crystal; symmetry; case; theory; mean lattice thermal conductivity at 300 K by the Boltzmann equation in a learned potential [W/(m K)]; lattice thermal conductivity in its best direction at 300 K by the Boltzmann equation in a learned potential [W/(m K)]; lattice thermal conductivity in its worst direction at 300 K by the Boltzmann equation in a learned potential [W/(m K)]; ratio of the best direction's lattice thermal conductivity to the worst's at 300 K by the Boltzmann equation in a learned potential; mean lattice thermal conductivity with one isotope of each element at 300 K by the Boltzmann equation in a learned potential [W/(m K)]; mean width of the phonons, as a share of their frequency, at 300 K by the Boltzmann equation in a learned potential [%]
CaMnAl2O6; C2/m; temperature: 300; Boltzmann equation in PET-MAD, on a structure that the potential relaxed and DFT didn't; 9.28; 11.20; 5.87; 1.91; 9.33; 1.89
LiAsTeO6; P42nm; temperature: 300; Boltzmann equation in PET-MAD, on a structure that the potential relaxed and DFT didn't; 18.36; 20.21; 17.44; 1.16; 18.65; 1.21
ordered Cd0.5Zn0.5S; P3m1; temperature: 300; Boltzmann equation in PET-MAD, on a structure that the potential relaxed and DFT didn't; 6.20; 6.53; 5.55; 1.18; 6.42; 1.95
LiZn2GaO4; I-42m; temperature: 300; Boltzmann equation in PET-MAD, on a structure that the potential relaxed and DFT didn't; 23.84; 25.73; 22.90; 1.12; 25.43; 1.09
ZnBeS2; I-42d; temperature: 300; Boltzmann equation in PET-MAD, on a structure that the potential relaxed and DFT didn't; 19.41; 19.87; 18.49; 1.07; 20.62; 0.59
Rb3TlZn6O8; P2_1; temperature: 300; Boltzmann equation in PET-MAD, on a structure that the potential relaxed and DFT didn't; 1.13; 1.42; 0.94; 1.52; 1.14; 3.58
Al6WO12; R-3; temperature: 300; Boltzmann equation in PET-MAD, on a structure that the potential relaxed and DFT didn't; 13.25; 13.40; 12.94; 1.04; 13.31; 0.91
CsCdGaTe3; C2/c; temperature: 300; Boltzmann equation in PET-MAD, on a structure that the potential relaxed and DFT didn't; 0.48; 0.59; 0.28; 2.09; 0.49; 3.14
AgYCu4O8; I-4; temperature: 300; Boltzmann equation in PET-MAD, on a structure that the potential relaxed and DFT didn't; 4.13; 4.94; 3.72; 1.33; 4.14; 1.89
In12Sb10S3; R3; temperature: 300; Boltzmann equation in PET-MAD, on a structure that the potential relaxed and DFT didn't; 3.88; 3.90; 3.87; 1.01; 3.89; 1.43
Ge2Ta2O9; R-3c; temperature: 300, grain: 20; Boltzmann equation in PET-MAD, on a structure that the potential relaxed and DFT didn't; 7.42; 8.78; 6.74; 1.30; 7.46; 1.70
CdInGaGeP4; I-4; temperature: 300; Boltzmann equation in PET-MAD, on a structure that the potential relaxed and DFT didn't; 19.96; 20.83; 18.21; 1.14; 20.84; 0.52
MgGa2ZrN4; P3m1; temperature: 300; Boltzmann equation in PET-MAD, on a structure that the potential relaxed and DFT didn't; 31.80; 38.12; 19.17; 1.99; 33.35; 0.86
Be2ZnAs2; P-4m2; temperature: 300; Boltzmann equation in PET-MAD, on a structure that the potential relaxed and DFT didn't; 6.16; 6.91; 4.67; 1.48; 6.22; 2.82
NiPd4O5; C2/c; temperature: 300; Boltzmann equation in PET-OMat, on a structure that the potential relaxed and DFT didn't; 39.16; 42.42; 37.01; 1.15; 42.62; 0.49
CeHf7O16; P1; temperature: 300; Boltzmann equation in PET-OMat, on a structure that the potential relaxed and DFT didn't; 4.42; 5.15; 3.62; 1.42; 4.43; 2.47
Ta9Ir8AuZnGe8; P31m; temperature: 300; Boltzmann equation in PET-MAD, on a structure that the potential relaxed and DFT didn't; 14.14; 14.41; 14.01; 1.03; 14.30; 0.29
Ca2PtO4; Pbam; temperature: 300; Boltzmann equation in PET-MAD, on a structure that the potential relaxed and DFT didn't; 15.99; 28.65; 7.81; 3.67; 16.16; 1.21
PtSnO4; Cmmm; temperature: 300; Boltzmann equation in PET-MAD, on a structure that the potential relaxed and DFT didn't; 21.51; 34.84; 13.86; 2.51; 21.89; 1.11
LaCuO2; P63/mmc; temperature: 300; Boltzmann equation in PET-MAD, on a structure that the potential relaxed and DFT didn't; 13.78; 16.11; 12.61; 1.28; 13.85; 2.44
AuSbTe; C2/c; temperature: 300; Boltzmann equation in PET-MAD, on a structure that the potential relaxed and DFT didn't; 1.45; 2.16; 0.65; 3.33; 1.46; 1.63
SrHfGeO5; C2/c; temperature: 300; Boltzmann equation in PET-MAD, on a structure that the potential relaxed and DFT didn't; 2.54; 3.13; 1.95; 1.60; 2.54; 3.23
In2Si2O7; Fd-3m; temperature: 300; Boltzmann equation in PET-MAD, on a structure that the potential relaxed and DFT didn't; 3.94; 3.94; 3.94; 1.00; 3.95; 3.24
Cu2CdO4; I41/a; temperature: 300; Boltzmann equation in PET-MAD, on a structure that the potential relaxed and DFT didn't; 8.21; 8.48; 8.08; 1.05; 8.31; 1.63